Simulation summary

step in which adsorbed RuCl2(CO)3 and adsorbed H react to give adsorbed RuCl(CO)3 and adsorbed HCl on Ru(0001) / harmonic transition-state theory on r2SCAN+rVV10//rev-vdW-DF2 (remark: the same calculation in rev-vdW-DF2 missed its lab check on barriers; a ligand is bound by another atom than usual; the path's real top is probably higher; only an estimate, as no saddle converged) / log10 of the reverse reaction rate per site in s⁻¹ at unit coverages and 300 °C: 6.3